Computed values

- Al1 In2 N5 Sc2 (Imm2), neutral Sc vacancy (V_{Sc}) (site 2 of 2), calculated in a cell of 30 atoms: DFT-PBEsol average outward displacement of the defect's nearest neighbors 0.133 Å, maximum change in position of a host atom 0.156 Å
- Al1 In1 Mg1 O4 (R3m), Al-site Ti (Ti_{Al}), sublattice concentration 1/4: DFT-PBEsol (remark: doubtful) M_tot per cell 0.500 Bohr magnetons, largest single-site spin moment (m_max) 0.382 Bohr magnetons